Within r²SCAN, a (110) film of TiRuIrAl (about 11 Å thick, with Ga for the outermost Al) is found to have a work function of 4.5 eV.
MgYPt₂P₂ in P6₃/mmc was studied in r²SCAN+SOC, where its density of states within about 0.4 eV of the Fermi level equals 0.330 states/eV per atom.